First-principles data

| compound | space group | case | functional | remark | electron effective mass [mₑ] | lab value |
|---|---|---|---|---|---|---|
| Li3AgH4Se2S2 | #3 | (2+2) SL | HSEsol | - | 0.38 | - |
| Ag2AlGaS4 | #156 | (1+1) SL | HSE06 hybrid DFT | - | 0.36 | - |
| huanzalaite (magnesium tungstate) | - | - | r2SCAN meta-GGA | - | 2.25 | - |
| SnSeS | #156 | (4+4) SL | rev-vdW-DF2 | - | 0.30 | - |
| RbZnP | P63/mmc | - | HSE06 hybrid DFT | - | 0.19 | - |
| Ac2H2ClFI2 | #160 | (1+1) SL | r2SCAN+D3(BJ) | - | 0.85 | - |
| RbBrCl2 | #166 | - | DFT (PBEsol) | - | 0.96 | - |
| RbKAgP | #40 | - | HSE06 hybrid DFT | - | 0.47 | - |
| titanium dioxide | #141 | - | HSE06 hybrid DFT | - | 0.91 | TiO2 (anatase, I41/amd): electron mass 1 m_e (smallest effective mass, slightly oxygen-deficient) |
| Al2S2Te | #109 | - | TASK | - | 0.47 | - |
| In2H2SeS | #1 | (1+1) SL | DFT-LDA | - | 0.24 | - |
| Li2MnBr2Cl2 | #25 | (2+2) SL | WC | - | 1.72 | - |
| Pb3SnSeSTe2 | #8 | (1+1) SL | r2SCAN meta-GGA | - | 0.22 | - |
| AlSiP | #156 | - | DFT (PBEsol) | - | 0.33 | - |
| BeMg2SSe2 | #44 | - | optPBE-vdW | - | 0.25 | - |
| Sr2OTe | #129 | - | GAM | - | 0.38 | - |
| GeInBiSe | P3m1 | - | DFT-LDA | doubtful: the gap is so narrow that the bands may be inverted | 0.18 | - |
| KNaIn2As2 | #8 | (1+1) SL | r2SCAN meta-GGA | - | 0.16 | - |
| zinc-blende ZnS | F-43m | - | PBEsol+D3(BJ) | - | 0.17 | electron mass 0.34 m_e (cubic) |
| Cs2BiSbS4 | #160 | (2+2) SL | DFT (PBEsol) | - | 0.25 | - |
| Ag2AlGaO4 | #164 | (1+1) SL | PBEsol+D3 | - | 0.39 | - |
| SrCaMgH6 | #156 | (1+1) SL | DFT-LDA | doubtful | 0.44 | - |
| LiBaCaCuO4 | #47 | (1+1) SL | BEEF-vdW | doubtful | 1.59 | - |
| Rb2InGaAs2H2 | #156 | (1+1) SL | optB88-vdW | doubtful: the gap is so narrow that the bands may be inverted | 0.06 | - |
| MgAl2Se4 | #111 | - | r2SCAN meta-GGA | - | 0.23 | - |
| IrSnS | #14 | - | r2SCAN+SOC | - | 1.46 | - |
| SrMg2P2 | #139 | - | r2SCAN meta-GGA | - | 0.30 | - |
| SnPbMg2Se2Te2 | #156 | (2+2) SL | DFT (PBEsol) | - | 0.33 | - |
| ordered Hg0.5Zn0.5S | #8 | - | r2SCAN meta-GGA | - | 0.11 | - |
| BaLiAs | Cmcm | - | DFT-LDA | - | 0.16 | - |
| YTaO4 | Cmc21 | - | r2SCAN meta-GGA | doubtful | 1.59 | - |
| Rb4CuAgP2 | Amm2 | 2 + 2 superlattice | DFT (PBEsol) | - | 0.38 | - |